First-principles data

| formula | symmetry | lab value | functional | static dielectric constant |
|---|---|---|---|---|
| K₂HfTe₃ | P6₃/mcm | - | r2SCAN+rVV10 | 69.3 |
| K₂Hf(BO₃)₂ | R-3m | - | r2SCAN meta-GGA | 8.5 |
| PbSc2Br4Cl4 | C2/m | - | r2SCAN+rVV10 | 11.2 |
| Li₂HgSnSe₄ | I-42m | - | r2SCAN meta-GGA | 11.8 |
| MoO₃ (molybdic oxide) | Cmcm | MoO3 (Pnma): static permittivity 17 (at 1 kHz) | r2SCAN+rVV10 | 68.5 |
| AuSiP | R3m | - | r2SCAN+rVV10 | 12.9 |
| Rb2LiAlF6 | R-3m | - | r2SCAN meta-GGA | 8.4 |
| NaVO₃ (sodium trioxovanadate(V)) | P2₁/m | NaVO3 (C2/c): static permittivity 17 (single crystal, along c) | r2SCAN meta-GGA | 8.0 |
| RbNaSnF₆ | Pbcn | - | r2SCAN+rVV10 | 6.0 |
| TlAuHfTe3 | P21/m | - | r2SCAN meta-GGA | 27.1 |
| ScTeCl | Pmmn | - | r2SCAN+D4 | 15.5 |
| CsAuF2 | P4/mmm | - | r2SCAN meta-GGA | 5.3 |
| ScSbO₃ | Pnma | - | r2SCAN meta-GGA | 29.5 |
| Ca₅MgP₄ | Pm | - | r2SCAN+rVV10 | 15.1 |
| PbBiO₂Br (lead bismuth oxybromide) | Cmcm | - | HSE06 hybrid DFT | 28.8 |
| Ra₂CaCl₆ | P-62m | - | r2SCAN+rVV10 | 10.4 |
| Bi₂HgSe₂Cl₄ | Pnnm | - | DFT (PBEsol) | 34.1 |
| Pd₃Sc₂Te₃ | Imm2 | - | r2SCAN+rVV10 | 17.4 |
| K2NiS2 | Immm | - | r2SCAN+rVV10 | 8.1 |
| Mg(SeCN)₂ | C2/m | - | r2SCAN+rVV10 | 6.0 |
| SnS₂ (tin(IV) sulfide) | Fd-3m | SnS2 (P-3m1): static permittivity 17.8 (in the basal plane, infrared reflectivity) | r2SCAN+rVV10 | 12.5 |
| HgZn₂S₃ | P6₁ | - | r2SCAN+rVV10 | 11.1 |
| CsGa₂F₇ | P4/mmm | - | r2SCAN meta-GGA | 6.8 |
| RbLuZnF₆ | F-43m | - | r2SCAN meta-GGA | 6.6 |
| Na₂PdTe₂ | Cmc2₁ | - | r2SCAN meta-GGA | 15.3 |
| LiCu5Be(BF4)F12 | P1 | - | PBEsol+U | 6.0 |
| PbCl2-type calcium difluoride | - | CaF2 (fluorite, Fm-3m): static permittivity 6.8 | HSE06 hybrid DFT | 11.8 |
| LuInF₆ | R-3 | - | r2SCAN meta-GGA | 5.7 |
| Ra₂SrHf₃O₉ | P2₁/c | - | r2SCAN meta-GGA | 42.4 |
| CaSnSe₂ | R-3m | - | r2SCAN meta-GGA | 52.2 |
| anti-K2NiF4-type Ca₄Bi₂O | - | - | r2SCAN meta-GGA | 33.9 |
| PbPtO₂ | Imma | - | r2SCAN meta-GGA | 18.3 |